First-principles data

AlInN2 (R3m), C substituting for N (next to 3 Al and 1 In), 12.5% C | DFT (PBE) (remark: doubtful) | net spin magnetic moment per cell: 0.305 μB | highest spin moment of any atom: 0.077 μB
InGa2AlAs4 (P-4m2), Ti substituting for In, 1 in 4 | DFT-LDA | net spin magnetic moment per cell: 0.925 μB | highest spin moment of any atom: 0.712 μB
LaYNb2O8 (C2), neutral Li interstitial, 24-atom cell | LAK | net spin magnetic moment per cell: 1 μB | highest spin moment of any atom: 0.435 μB
HfZr2TiO8 (I-42m), neutral hydrogen interstitial defect, 24 atoms per supercell | DFT (PBE) | net spin magnetic moment per cell: 1 μB | highest spin moment of any atom: 0.545 μB
SnSi5C6 (P3m1), bismuth-for-silicon substitution (site 2 of 5), substitution level 1/20 | DFT (PBE) (remark: doubtful) | net spin magnetic moment per cell: 0.250 μB | highest spin moment of any atom: 0.014 μB
YNbO4 (P2/c), neutral H interstitial, 24-atom cell | r2SCAN+rVV10 | net spin magnetic moment per cell: 1 μB | highest spin moment of any atom: 0.568 μB
ilmenite NiTiO3 (R-3), Fe substituting for Ni, 25% Fe | r2SCAN+rVV10 (remark: not the ground state) | net spin magnetic moment per cell: 10 μB | highest spin moment of any atom: 3.479 μB
Li2TaNbO6 (R3), arsenic-for-oxygen substitution (site 1 of 2), substitution level 1/24 | DFT (PBE) | net spin magnetic moment per cell: 1 μB | highest spin moment of any atom: 0.284 μB
S (P3221), substitutional iodine impurity, substitution level 1/27 | r2SCAN meta-GGA | net spin magnetic moment per cell: 1 μB | highest spin moment of any atom: 0.202 μB
GeSi2N4 (P21/m), gallium-for-germanium substitution, substitution level 1/4 | revPBE+D3 (remark: doubtful: the moment doesn't fit the electron count, so bands are partly filled on this k-mesh) | net spin magnetic moment per cell: 0.684 μB | highest spin moment of any atom: 0.193 μB
monoclinic ZrO2 (P21/c), Nb substituting for Zr, 1 in 8 | optB88-vdW | net spin magnetic moment per cell: 1 μB | highest spin moment of any atom: 0.708 μB
stishovite (SiO2) (P42/mnm), Bi substituting for Si, 1 in 8 | HSE06 hybrid DFT (remark: doubtful) | net spin magnetic moment per cell: 0.000 μB | highest spin moment of any atom: 0.000 μB
MgS (P63mc), P substituting for S (site 4 of 4), 1 in 24 | DFT (PBEsol) | net spin magnetic moment per cell: 1 μB | highest spin moment of any atom: 0.358 μB
ordered GaSe0.25S0.75 (P3m1), arsenic-for-sulfur substitution (site 2 of 3), substitution level 1/12 | PBE+D3(BJ) (remark: doubtful) | net spin magnetic moment per cell: 0.222 μB | highest spin moment of any atom: 0.033 μB
LaSi2NbO8 (I-4m2), iron-for-silicon substitution (site 1 of 2), substitution level 1/8 | DFT (PBE) | net spin magnetic moment per cell: 4 μB | highest spin moment of any atom: 3.141 μB
SrWO4 (I41/amd), vanadium-for-tungsten substitution, doped with 25% vanadium | DFT (PBE) | net spin magnetic moment per cell: 1 μB | highest spin moment of any atom: 0.207 μB
rutile MnF2, nickel-for-manganese substitution, substitution level 1/8 | DFT (PBEsol) | net spin magnetic moment per cell: 3 μB | highest spin moment of any atom: 4.415 μB
GeBiSbSe4, P substituting for Se (next to 3 Bi and 3 Sb) in a sheet, 1 in 16 | DFT (PBEsol) (remark: doubtful: the moment doesn't fit the electron count, so bands are partly filled on this k-mesh) | net spin magnetic moment per cell: 0.773 μB | highest spin moment of any atom: 0.055 μB
ordered In1.5Ga0.5O3 (R3), magnesium-for-gallium substitution, substitution level 1/4 | DFT (PBE) (remark: doubtful: the moment doesn't fit the electron count, so bands are partly filled on this k-mesh) | net spin magnetic moment per cell: 0.568 μB | highest spin moment of any atom: 0.036 μB
Cu2ZnSnSe4 (I-42m), I substituting for Se, 1 in 20 | AM05 (remark: doubtful) | net spin magnetic moment per cell: 0.248 μB | highest spin moment of any atom: 0.034 μB
ordered In0.5Ga0.5Se, lead-for-indium substitution in a sheet, substitution level 1/9 | DFT (PBE) (remark: doubtful) | net spin magnetic moment per cell: 0.500 μB | highest spin moment of any atom: 0.097 μB
ordered Mg0.8Zn0.2O (R-3m), hydrogen-for-oxygen substitution (site 3 of 3), substitution level 1/20 | DFT-LDA (remark: doubtful) | net spin magnetic moment per cell: 0.000 μB | highest spin moment of any atom: 0.000 μB
ordered Al0.75Ga0.25N (Pm-3m), neutral nitrogen vacancy (next to 6 Al), 32 atoms per supercell | DFT (PBEsol) (remark: doubtful) | net spin magnetic moment per cell: 0.405 μB | highest spin moment of any atom: 0.012 μB
TiSnS4 (P-3m1), chlorine-for-sulfur substitution (next to 3 Ti), substitution level 1/16 | rSCAN (remark: doubtful) | net spin magnetic moment per cell: 0.125 μB | highest spin moment of any atom: 0.040 μB
Li7BiO6 (R3), Cl substituting for O (5-fold site), 1 in 12 | DFT (PBE) | net spin magnetic moment per cell: 0.988 μB | highest spin moment of any atom: 0.177 μB
Cs2SnBrClI4 (I4mm), neutral chlorine self-interstitial, 36 atoms per supercell | DFT (PBEsol) (remark: doubtful: the moment doesn't fit the electron count, so bands are partly filled on this k-mesh) | net spin magnetic moment per cell: 0.557 μB | highest spin moment of any atom: 0.070 μB
Li6SbBi (R-3m), tin-for-bismuth substitution, -0.5% equibiaxial strain in (0001) ∥ cubic {111}, replacing 1 in every 4 | DFT (PBE) (remark: doubtful) | net spin magnetic moment per cell: 0.397 μB | highest spin moment of any atom: 0.083 μB
ordered CdCl1.5Br0.5 (P3m1), selenium-for-bromine substitution, substitution level 1/4 | DFT-LDA (remark: doubtful: the moment doesn't fit the electron count, so bands are partly filled on this k-mesh) | net spin magnetic moment per cell: 0.780 μB | highest spin moment of any atom: 0.297 μB
CuAu-ordered InGaP2 (P-4m2), neutral P vacancy, 32-atom cell | vdW-DF-C09 (remark: doubtful: the moment doesn't fit the electron count, so bands are partly filled on this k-mesh) | net spin magnetic moment per cell: 0.601 μB | highest spin moment of any atom: 0.122 μB
Li5TaO5 (C2/m), tungsten-for-tantalum substitution, substitution level 1/6 | DFT (PBEsol) | net spin magnetic moment per cell: 1 μB
Sc2GeSiO7 (Cm), N substituting for O (site 3 of 5), 7.14% N | r2SCAN meta-GGA | net spin magnetic moment per cell: 1 μB | highest spin moment of any atom: 0.579 μB
SnGeSi4N8 (Pm), neutral nitrogen vacancy (site 1 of 8), 28 atoms per supercell | DFT (PBEsol) | net spin magnetic moment per cell: 0.958 μB | highest spin moment of any atom: 0.134 μB